First-principles data

crystal & space group & case & functional & remark & computed bandgap energy [eV] \\
\hline
tetragonal Fe6AlSi & #123 & - & PBEsol+SOC & - & 0.00 \\
monoclinic NiVO4 & #12 & +1.5% uniaxial strain parallel to [010] & HSE06 & doubtful & 0.87 \\
Ce2Se2BrCl & P-4m2 & +2% uniaxial strain along [001] & PBEsol & - & 0.00 \\
orthorhombic MgV2O5 & #63 & - & vdW-DF-cx & - & 0.57 \\
Si3GeSn2 & P3m1 & -2% biaxial strain in the (0001) plane & HSE06 & - & 0.00 \\
rhombohedral ZrMnZn3Hg & #160 & +1.6% uniaxial strain parallel to [0001] & HSE12s & - & 0.00 \\
tetragonal TiCo4Ir3 & #139 & P = 9 GPa & GAM & doubtful & 0.00 \\
monoclinic Pt3AgAu & #8 & R3m ordered phase & N12 & - & 0.00 \\
monoclinic Al8N4AsP3 & #8 & +2.25% uniaxial strain parallel to [010] & TPSSh & - & 0.76 \\
RbIBr2 & R-3m & - & r2SCANh+SOC & - & 2.72 \\
tetragonal FeRhAu & #129 & - & r²SCAN & - & 0.00 \\
tetragonal Al4PAsSb2 & #121 & - & evGW0@r2SCAN & - & 1.72 \\
cubic Ca6Cd2N & #225 & +0.5% isotropic strain within the (111) plane & HSE06 & - & 0.00 \\
monoclinic PbHg2S3 & #9 & keeping the CdHg2S3 lattice & r2SCAN0 & - & 2.93 \\
hexagonal Ru2B3 & #194 & P = 15 GPa & PBEsol+DMFT & - & 0.00 \\
LaCuO3 & R-3c & -3% uniaxial strain along [0001], other dimensions held & revTPSS & - & 0.00 \\
tetragonal Ti2TaSn & #131 & - & HLE17 & - & 0.00 \\
LiBSe2 & I-42d & -0.5% uniaxial strain along [001] & DD-r2SCANH & - & 3.28 \\
trigonal Cs2PtC6N6 & #162 & - & sX-LDA & - & 6.89 \\
trigonal Nb2Sn2S7Se & #156 & P = 1 GPa & HISS & - & 0.00 \\
YTiF6 & Fm-3m & - & r²SCAN & - & 0.00 \\
Mg4Sn3GeAs8 & P1 & +1% uniaxial strain along [001] & HSE06 & - & 1.36 \\
cubic MgSnF6 & #225 & - & LDA & - & 4.83 \\
orthorhombic Rb2TlBr3 & #71 & keeping the K2TlBr3 lattice & r²SCAN & - & 4.08 \\